monoclinic zirconium dioxide, Cl at the O position (Cl(O)), charge +2, spin 1/2, on the O site with 3 Zr at a mean 2.09 Å, about C1 symmetry, nucleus: Zr with 7 O at 2.05 to 2.31 Å, 2.15 Å from the atom with the most spin; HSE06 (remark: this charge is never the stable one; the isotropic part lacks core polarization); ⁹¹Zr anisotropic hyperfine coupling constant b (A∥ = a + 2b): 0.57 MHz